{"compound": "α-quartz silicon(IV) oxide", "space_group": "#154", "system": "(B_Si + H_i) complex, charge +1, spin 1/2, about C1 symmetry, nucleus: O with 1 B at 1.41 Å and 1 Si at 1.65 Å, 2.24 Å from the atom with the most spin", "method": "HSE06", "remark": "HSE06, which gave the structure, may spread the hole too far", "¹⁷O isotropic hyperfine coupling constant [MHz]": -23.9, "¹⁷O anisotropic HFCC A_aniso (A∥ = A_iso + 2A_aniso) [MHz]": -52.8, "¹⁷O CQ [MHz]": 7.26, "η": 0.49, "integrated spin magnetization in the atom's Voronoi volume [electrons]": 0.312, "s-projected spin magnetization within the atom's PAW sphere [electrons]": 0.005}
{"compound": "rutile-phase TiO2 containing 2 Al in place of Ti and 1 vacant O site per 8 formula units", "system": "lowest arrangement found, (101) film at 0% biaxial strain, space group Cm, the ideal rutile cell's axes, single domain at 0 K and fixed strain", "method": "PBEsol", "remark": "the same calculation in r2SCAN+rVV10 missed its lab check; r2SCAN+rVV10 missed a lab check of how strain shifts anatase's soft mode; undoped rutile TiO2 comes out much too soft", "field-induced polarization perpendicular to the film at 1 MV/cm, for the softer field polarity [μC/cm²]": 5.96, "energy density ∫E dP on charging to 1 MV/cm in the softer of the two out-of-plane directions [J/cm³]": 2.97}
{"compound": "4H-carborundum", "space_group": "#186", "system": "B_Si, 4H polytype, charge -1, C3v symmetry, atom: the defect's B, with 4 C as neighbours", "method": "r²SCAN", "on-site IFC along the stiffest principal axis (rest of the lattice fixed) [eV/Å²]": 15.5, "on-site force constant along the intermediate principal axis (all other atoms fixed) [eV/Å²]": 15.4, "smallest eigenvalue of the on-site force-constant matrix with all other atoms held fixed [eV/Å²]": 14.7}
{"compound": "Ru", "space_group": "P63/mmc", "system": "step along [-12-10] on the (10-10) surface, unreconstructed, one layer high", "method": "RPBE on rescaled PBEsol geometries", "remark": "the same calculation in r2SCAN+rVV10 missed its lab check", "step formation energy β per unit length extrapolated to infinite terrace width from 8.5–16.9 Å wide terraces [meV/Å]": 76.7}
{"compound": "a-HfO2 on a-InGaZnO4", "system": "mean line of the regular Hf atoms inside the amorphous HfO2 in a stack", "method": "HSE06 ΔSCF", "remark": "one small model of the interface", "offset of the Hf 4f binding energy, referenced to the amorphous InGaZnO4 VBM, from the vacuum-referenced value for HfF4 vapor [eV]": -11.81}
{"compound": "gaseous Ta(NH2)2⁺", "system": "triplet, cation of: diamidotantalum", "method": "ωB97X-D3(BJ)", "remark": "a ground state's spin is unsure", "q_Hirshfeld(Ta) [e]": 0.90, "Hirshfeld q(NH2) per ligand [e]": 0.05, "Hirshfeld atomic spin population of tantalum": 1.95, "net Hirshfeld spin per NH2 fragment": 0.03}
{"compound": "an O vacancy near the interface of amorphous SiO2 on amorphous InGaZnO4", "system": "5.3 Å into the amorphous InGaZnO4 from interface 2, at a site bonded to 2 In + 2 Zn", "method": "HSE06", "remark": "one site in one model", "total spin moment in charge state 0 [Bohr magnetons]": 0.00, "shortest Zn–In separation across the vacancy, charge state 0 [angstrom]": 2.66}
{"compound": "amorphous Si2N2O", "system": "one He atom, at one cell's bottleneck, in a ring of 6 Si, 4 N and 2 O atoms, centred 1.88 Å from the nearest atom of the undisturbed glass, closest contact He to O 2.02 Å, at the transition state", "method": "r²SCAN+rVV10", "remark": "a learned potential made the glass", "helium partial charge from Bader analysis [e]": -0.05, "largest shift in position of a host atom [angstrom]": 0.14, "E_strain (glass) [eV]": 0.15}
{"compound": "a-InGaZnO (In:Ga:Zn = 1:3:6)", "system": "defect-free, melt-quenched sample 3", "method": "r²SCAN ΔSCF", "remark": "such values missed their lab check; a learned potential made the glass", "change in mean BE(O 1s) − mean BE(In 3d) vs. crystalline In2O3 [eV]": 0.26, "change in the average O 1s − Ga 2p binding energy difference relative to crystalline β-Ga2O3 [eV]": -0.25, "change in mean BE(O 1s) − mean BE(Zn 2p) vs. crystalline ZnO [eV]": -0.24}
{"compound": "the aqueous cleavage of the Si-O bond of Si(OH)3-OSiH3 (a cluster model of SiO2) by HF", "system": "3 further explicit waters, etchant at 1 mol/L, associative path", "method": "LC-ωPBE-D3(BJ)/SMD//B3LYP-D4", "remark": "this method missed its lab check; in ωB97M-V/SMD it lies below a neighboring minimum, so is no barrier from that side", "ΔG(separated reactants → TS2) at 25 °C (H transfer) [kJ/mol]": 39.9, "ΔG(TS3, Si–O cleavage) vs. separated reactants at 25 °C [kJ/mol]": 46.5}
{"compound": "TaF4(ads) → TaF3(ads) + F(ads) on Si-terminated TaSi2(10-12)", "method": "rev-vdW-DF2", "remark": "this method puts whole depositions too far uphill", "reaction energy relative to isolated adsorbed species, without coadsorbate interactions [eV]": 0.28}
{"compound": "TiSi2 (titanium disilicide)", "space_group": "#70", "system": "randomly distributed substitutional P on Si sites, mean over directions with stationary atoms, defect-to-lattice-site ratio 11.9:100, or 18% of the silicon positions", "method": "PBEsol + Kubo-Greenwood", "remark": "not checked against measurements; over 15% unsure, as the sampled cells differ; the extrapolation to zero broadening is over 20% unsure", "residual (zero-temperature) resistivity [μΩ·cm]": 16.9, "ρ_res/c (c = defect concentration) [μΩ cm per % of sites]": 1.4}
{"compound": "ferroelectric Pca2_1 Hf0.5Zr0.5O2(001) film sandwiched between W(110) electrodes under short-circuit conditions", "system": "8 cation planes thick, ordered alloy, bcc W strained to fit the film, abrupt single-domain model, polarization counted from cubic fluorite, with Al in place of all the outermost cations and 1/2 O removed for each outermost cation at its top interface, polarized away from the top interface, planes counted from the interface that the polarization points away from", "method": "r²SCAN+rVV10", "remark": "not checked against measurements", "DOS(EF) of cation plane 7 [per eV per cation]": 0.0093, "DOS(EF) of cation plane 8 [per eV per cation]": 0.23}
{"compound": "capture of a free electron by vapor-phase FeCl2(CO)3 with dissociation to FeCl2(CO)2⁻ + CO", "method": "B2GP-PLYP-D3(BJ)//ωB97X-D3(BJ)", "remark": "not checked against measurements; a ground state's spin is unsure; spin-contaminated", "thermochemical threshold Eth(0 K) [eV]": -2.43}
{"compound": "amorphous In-Zn-O with In:Zn = 1:2", "system": "O atom (bonded to 2 In and 2 Zn; 3.07 Å from the defect) at an O vacancy holding one H (charge -1; as H on metal; the missing O was bonded to 2 In and 2 Zn; nearest metals Zn at 1.9 Å, Zn at 2.0 Å, In at 2.2 Å, In at 2.4 Å and Zn at 3.3 Å)", "method": "r²SCAN", "remark": "such values missed their lab check; a learned potential made the glass; it may ionize in a larger cell; metals trap two of the electrons, and in HSE06 such forms are almost never as stable as charge +1", "C_Q(¹⁷O) [MHz]": 1.89, "quadrupole asymmetry parameter η": 0.58}
{"compound": "the aqueous cleavage of the Ga-As bond of Ga(OH)2(H2O)-AsH2 (a cluster model of GaAs) by water", "system": "2 further explicit waters, in pure water, hydrolysis", "method": "ωB97M-V/C-PCM//B3LYP-D4", "remark": "this method missed its lab check; the metal has fewer neighbors than in many solids, so may react far more easily than its film; the metal may hold too few waters; ωB97M-V's barriers on metals are below measured ones", "Δ‡G at 25 °C (greatest increase from the reactants or any preceding local minimum) [kJ/mol]": 91.6, "log10(k_Eyring/s⁻¹) per bond at 25 °C in pure water": -3.3}
{"compound": "a Si dangling bond (backed by two O and one Si) near the interface of SiO2 on Si(110)", "system": "1.4 Å into the amorphous SiO2 from interface 1, total charge 0, reaction: Si• + HF → Si-F + H", "method": "r²SCAN", "remark": "one path at one site in one model; the released atom ends up bonded, not free; more than one step, with one saddle converged; only H's modes are counted, with one too many at the saddle; not checked against measurements", "ZPE correction to the forward barrier (H) [eV]": -0.009, "ZPE correction to the forward barrier (D) [eV]": -0.007, "change in reverse barrier height due to zero-point energy, H case [eV]": 0.143, "zero-point correction to the reverse barrier with deuterium [eV]": 0.101, "reaction-energy shift from zero-point motion for ¹H [eV]": -0.152, "reaction-energy shift from zero-point motion for ²H [eV]": -0.107}
{"compound": "MoSi2", "space_group": "I4/mmm", "system": "interstitial Ta", "method": "r²SCAN", "remark": "not checked against measurements; may not be converged with the cell's size; it pushes an atom of Mo off its site", "Ta defect formation energy (reference: elemental bulk Ta) [eV]": 7.45}
{"compound": "slab model of the orthorhombic Pca21 ZrO2 (101) surface (free-standing, 8 cation layers)", "system": "polar axis along c, 1 H2O adsorbed on each surface per 37 Å² cell", "method": "r²SCAN+rVV10", "remark": "not checked against measurements; it may have no barrier to the lower form; only metastable", "mean cation–O bond length for 2-coordinate O on the positively polarized surface [angstrom]": 2.05, "average Bader charge on O atoms bonded to 2 cations at the positively polarized surface [e]": -1.28, "mean cation–O bond length for 3-coordinate O on the positively polarized surface [angstrom]": 2.10, "average Bader charge on O atoms bonded to 3 cations at the positively polarized surface [e]": -1.30, "average bond length of OH coordinated to 1 cation on the positively polarized surface [angstrom]": 1.96, "average Bader charge of OH coordinated to 1 cation on the positively polarized surface [e]": -0.65}
{"compound": "a-InGaZnO4 (cooling rate 270 K/ps)", "system": "In atom (bonded to 6 O at 2.05 to 2.28 Å), defect-free, melt-quenched sample 8", "method": "HSE06 on r²SCAN geometries", "remark": "such values missed their lab check, which had only other elements; a learned potential made the glass", "QCC C_Q for In-115 [MHz]": -219}
{"compound": "a free-standing (100) film of 6 cation layers cut from brookite (Pbca) TiO2", "system": "indexed on a 9.2 × 5.4 × 5.1 Å cell, at +2% biaxial strain, bare", "method": "r²SCAN+rVV10", "remark": "not checked against measurements", "tension-positive in-plane stress of the strain-matched bulk in the direction of the 5.22 Å cell edge [GPa]": 5.46, "tension-positive in-plane stress of the strain-matched bulk at right angles to the 5.22 Å cell edge [GPa]": 5.81, "σ12 magnitude for bulk material strained to match the film (axis 1 along the 5.22 Å cell edge, axis 2 in-plane) [GPa]": 0.00, "surface stress component parallel to the 5.22 Å lattice vector (positive = tensile) [N/m]": -4.52, "tension-positive surface stress at right angles to the cell's 5.22 Å side [N/m]": -2.07, "absolute in-plane shear surface stress parallel to the 5.22 Å cell edge [N/m]": 0.00}
{"compound": "an O vacancy in amorphous In-Ga-Zn oxide (In:Ga:Zn = 1:1:2)", "system": "162-atom sample no. 1", "method": "HSE06 + transition-state theory with r²SCAN prefactors", "remark": "a learned potential made the glass; not checked against measurements; corrected for the glass's own relaxation", "log10 D (cm²/s) at 100 °C, EF at the CBM, with trapping in charge state 0": -18.9, "log10 D (cm²/s) at 200 °C, EF at the CBM, with trapping in charge state 0": -15.1, "log10 D (cm²/s) at 300 °C, EF at the CBM, with trapping in charge state 0": -12.8, "log10 D (cm²/s) at 400 °C, EF at the CBM, with trapping in charge state 0": -11.3}
{"compound": "the gas-phase reaction ReO3(OEt) → ReO3 + OEt", "method": "PBE0-D3(BJ)", "remark": "not checked against measurements", "BDE_298 [kJ/mol]": 393.2, "reaction entropy change at 298 K, 1 bar [J/(mol K)]": 182}
{"compound": "InNi2Y2", "space_group": "#127", "system": "r2SCAN-relaxed structure", "method": "LAK + Boltzmann transport with a constant mean free path", "remark": "the same calculation in r2SCAN missed its lab check; a component's sign depends on the scattering that is assumed", "295 K ordinary Hall coeff. (low field, B along a, − for electrons, + for holes) [×10⁻¹⁰ m³/C]": 0.651, "RH (ordinary, B → 0, B ∥ c, T = 295 K, negative if electron-like) [×10⁻¹⁰ m³/C]": -2.78, "directionally averaged low-field Hall coefficient R0 at T = 295 K [×10⁻¹⁰ m³/C]": -0.492}